Simulation summary

Calculations on the SiO0.8N0.8/InGaP2 heterojunction with r2SCAN with hybrid band edges (remark: a learned potential made the glass; this method failed its lab check) yield a conduction-band offset ΔEc (barrier for electrons) of 2.979 eV and a valence-band offset ΔEv (barrier for holes) of 1.707 eV.

Calculations on CaTi2O4 (001) (Cmcm) on top of GaN (100) (F-43m) with r2SCAN+rVV10 with HSE06 band edges (remark: this method failed a lab check: a barrier's change between two metals on one substrate) yield a Schottky barrier Φn of 0.63 eV and a Schottky barrier Φp of 2.37 eV.